Calculated properties

With DSH, we obtain for the V_Nb^× defect (6-fold site) in lanthanum lutetium niobium oxide (LaLuNb2O8) [P2] (24 atoms per supercell) a calculated gap between the highest occupied and lowest unoccupied levels of 0.411 eV, a net μ_spin per cell of 5 μB and a maximum spin magnetic moment on a single atom of 1.310 μB. Calculations on the Ge_Cu defect in CuSiO3 [Pmma] (1 of 6 replaced) with HSE06+D3(BJ) (remark: not the ground state) yield a calculated gap between the highest occupied and lowest unoccupied levels of 3.225 eV, a net μ_spin per cell of 5 μB and a maximum spin magnetic moment on a single atom of 0.785 μB. With WC, we obtain for the Zr_Zn defect in Cu2ZnGeTe4 [I-42m] (1 of 4 replaced) a calculated gap between the highest occupied and lowest unoccupied levels of 0.000 eV. With HISS+SOC, we obtain for lead tin selenide (Pb4SnSe5) [R-3m] a calculated gap between the highest occupied and lowest unoccupied levels of 0.056 eV. Calculations on InGa4NAs4 [R3m] with r²SCAN yield a calculated gap between the highest occupied and lowest unoccupied levels of 0.000 eV. Calculations on the Hg_Te^× defect (next to 1 Cd and 3 Hg) in ordered Cd0.5Hg0.5Se0.5Te0.5 [P3m1] (32 atoms per supercell) with vdW-DF3-opt1 yield a calculated gap between the highest occupied and lowest unoccupied levels of 0.066 eV. With PBEsol, we obtain for the Se_P defect (site 2 of 2) in Al2NP [P3m1] (1 of 8 replaced) a calculated gap between the highest occupied and lowest unoccupied levels of 0.000 eV. With TASK, we obtain for the Ta_Sc defect (6-fold site) in scandium oxide (ScO) [R-3m] (doped with 7.14% tantalum) a calculated gap between the highest occupied and lowest unoccupied levels of 0.058 eV. With HSE12, we obtain for Fe substituting for Ga in beta-GaSe [P63/mmc] (1 in 16) a calculated gap between the highest occupied and lowest unoccupied levels of 0.811 eV, a net μ_spin per cell of 5 μB and a maximum spin magnetic moment on a single atom of 3.809 μB. With optB88-vdW, we obtain for the Y_Sc^× defect (site 3 of 5) in yttrium scandium nitride (Y3Sc5N8) [Pm] (32 atoms per supercell) a calculated gap between the highest occupied and lowest unoccupied levels of 0.046 eV. Calculations on the Ag_V defect in tantalum vanadium oxide (TaVO5) [Pnma] (1 of 4 replaced) with r2SCAN+rVV10 yield a calculated gap between the highest occupied and lowest unoccupied levels of 0.582 eV. Calculations on the V_F^× defect in calcium chromium fluoride (CaCrF6) [R-3] (32 atoms per supercell) with HSE06 yield a calculated gap between the highest occupied and lowest unoccupied levels of 1.029 eV, a net μ_spin per cell of 9 μB and a maximum spin magnetic moment on a single atom of 2.478 μB.